Pr3Ni13B2 (#191) / DFT-r2SCAN / mean atoms-in-molecules (AIM) charge on Pr 1.50 e / mean atoms-in-molecules (AIM) charge on Ni -0.29 e / mean atoms-in-molecules (AIM) charge on B -0.36 e
ZrCo6As4 (#187) / DFT-r2SCAN / mean atoms-in-molecules (AIM) charge on Zr 1.71 e / mean atoms-in-molecules (AIM) charge on Co 0.09 e / mean atoms-in-molecules (AIM) charge on As -0.57 e
SrCuTaS4 (P21/m) / r2SCAN+rVV10 / mean atoms-in-molecules (AIM) charge on Sr 1.58 e / mean atoms-in-molecules (AIM) charge on Cu 0.50 e / mean atoms-in-molecules (AIM) charge on Ta 2.02 e / mean atoms-in-molecules (AIM) charge on S -1.02 e
BaGa2Te2S2 (#66) / r2SCAN+rVV10 / mean atoms-in-molecules (AIM) charge on Ba 1.50 e / mean atoms-in-molecules (AIM) charge on Ga 1.01 e / mean atoms-in-molecules (AIM) charge on Te -0.73 e / mean atoms-in-molecules (AIM) charge on S -1.04 e